DFT results

We ran PBE on GaScO3 [Pnma] and found that its lattice constant a is 5.381 Å, its lattice constant b is 7.644 Å, its lattice constant c is 5.066 Å, its density is 5.185 g/cm³, its mean distance to the nearest neighbour is 2.006 Å and its shortest distance between two atoms is 1.966 Å.
We ran PBE+D3(BJ) on NaGeI3 [P2_1/m] and found that its lattice constant a is 6.117 Å, its lattice constant b is 8.272 Å, its lattice constant c is 7.720 Å, its density is 4.400 g/cm³, its mean distance to the nearest neighbour is 2.868 Å and its β of the conventional cell is 113.0 °.
When TaRuBa2O6 [Fm-3m] is calculated with PBEsol, the lattice constant a is 8.049 Å.
We ran PBEsol on AlY3N4 [R-3m] and found that its lattice constant a is 3.326 Å and its lattice constant c is 32.10 Å.
We ran r²SCAN on a B substitutional on C (next to 3 Si and 1 Sn) in GeSiCSn [Pm] (8.33% B) and found that its lattice constant a is 6.547 Å, its lattice constant b is 3.669 Å, its lattice constant c is 9.190 Å, its mean distance from the doped site to its 4 nearest neighbours is 2.134 Å and its change in volume per atom is 0.507 %.
We ran PBEsol on Ga16As15S [I-43m] and found that its lattice constant a is 11.40 Å.
We ran PBEsol on Si substituting for Sb in rock-salt YSb [Fm-3m] (1 in 16) and found that its lattice constant a is 6.098 Å, its mean distance from the doped site to its 6 nearest neighbours is 2.940 Å and its change in volume per atom is -1.076 %.
When AlGaO3 [R-3] is calculated with PBEsol, the lattice constant a is 4.888 Å, the lattice constant c is 13.26 Å, the density is 5.253 g/cm³, the mean distance to the nearest neighbour is 1.885 Å and the shortest distance between two atoms is 1.876 Å.
We ran PBEsol on InSc2N3 [C2/m] and found that its lattice constant a is 10.54 Å, its lattice constant b is 3.216 Å, its lattice constant c is 9.062 Å, its density is 5.888 g/cm³, its mean distance to the nearest neighbour is 2.226 Å and its β of the conventional cell is 115.0 °.
We ran PBEsol on Co2PtNi [Cmmm] and found that its lattice constant a is 5.051 Å, its lattice constant b is 7.225 Å, its lattice constant c is 2.581 Å, its density is 13.11 g/cm³, its mean distance to the nearest neighbour is 2.526 Å and its mean distance from Co to its 12 nearest neighbours is 2.554 Å.
When RhF3 (R-3c) is measured, a = 4.873, c = 13.55 Å (RhF3 type). We ran PBEsol on RhF3 [R-3c] and found that its lattice constant a is 4.879 Å and its lattice constant c is 13.58 Å.
When As substituting for S (next to 3 W) in WMoS4 [P-6m2] (1 in 16) is calculated with PBE+D3(BJ), the lattice constant a is 3.167 Å, the lattice constant c is 11.94 Å, the mean distance from the doped site to its 3 nearest neighbours is 2.533 Å and the change in volume per atom is -0.262 %.
As measured, AlPt (P213) has a = 4.866 Å (FeSi type) and a density of 12.8 g/cm³ (X-ray). We ran PBE on B20 AlPt and found that its lattice constant a is 4.915 Å, its density is 12.42 g/cm³, its mean distance to the nearest neighbour is 2.622 Å and its shortest distance between two atoms is 2.622 Å.
When a Ga substitutional on Ge (next to 4 Ge) in Ge3C [P3m1] (1 in 27) is calculated with PBEsol, the lattice constant a is 3.564 Å, the lattice constant c is 6.177 Å, the mean distance from the doped site to its 4 nearest neighbours is 2.374 Å and the change in volume per atom is -0.550 %.
We ran PBEsol on Si substituting for Al (site 2 of 2) in ScGaAl2O6 [R3] (1 in 8) and found that its lattice constant a is 4.997 Å, its lattice constant c is 13.34 Å, its mean distance from the doped site to its 6 nearest neighbours is 1.836 Å and its change in volume per atom is 0.281 %.
When a Co substitutional on Li in MoLiCsO4 [F-43m] (1 in 4) is calculated with PBEsol, the lattice constant a is 8.431 Å, the mean distance from the doped site to its 4 nearest neighbours is 1.882 Å and the change in volume per atom is 0.903 %.
We ran PBE on a Ga substitutional on As (next to 3 Cr and 6 Ni) in NiCrAs [P-62m] (1 in 9) and found that its lattice constant a is 6.190 Å, its lattice constant c is 3.649 Å, its mean distance from the doped site to its 9 nearest neighbours is 2.464 Å and its change in volume per atom is -0.112 %.
When Mo2S3Se [Pmn2_1] is calculated with PBE+D3(BJ), the lattice constant a is 3.179 Å, the lattice constant b is 12.28 Å and the lattice constant c is 5.500 Å.
We ran PBEsol on GaZrCo2 Heusler alloy and found that its lattice constant a is 5.977 Å, its density is 8.673 g/cm³, its mean distance to the nearest neighbour is 2.588 Å and its shortest distance between two atoms is 2.588 Å.
In the lab, GaN (P63mc) shows a = 3.18, c = 5.166 Å (hexagonal). When wurtzite GaN [P63mc] is calculated with r²SCAN, the lattice constant a is 3.183 Å and the lattice constant c is 5.184 Å.
When a Bi substitutional on Cd (next to 1 S and 3 Se) in Cd2SSe [R3m] (under -3% of biaxial strain in the (0001) plane ({111} on the underlying cubic axes), 1 in 14) is calculated with PBEsol, the lattice constant a is 4.086 Å, the lattice constant c is 21.66 Å, the mean distance from the doped site to its 4 nearest neighbours is 2.787 Å and the change in volume per atom is 2.501 %.
As measured, TiCl4 (P21/c) has a density of 2.06 g/cm³ (solid state). When TiCl4 [C2/c] is calculated with r2SCAN+D3(BJ), the lattice constant a is 11.54 Å, the lattice constant b is 7.099 Å, the lattice constant c is 5.940 Å, the density is 2.589 g/cm³, the mean distance to the nearest neighbour is 2.252 Å and the β of the conventional cell is 90.42 °.
In experiments on HfN (Fm-3m), a = 4.51 Å (cubic, powder) and the density is 14 g/cm³ (theoretical density). We ran PBEsol on rock salt HfN and found that its lattice constant a is 4.490 Å, its density is 14.12 g/cm³, its mean distance to the nearest neighbour is 2.245 Å and its shortest distance between two atoms is 2.245 Å.
When N substituting for C in Si4GeC3 [P-43m] (8.33% N) is calculated with r²SCAN, the lattice constant a is 4.650 Å, the mean distance from the doped site to its 4 nearest neighbours is 1.983 Å and the change in volume per atom is -0.650 %.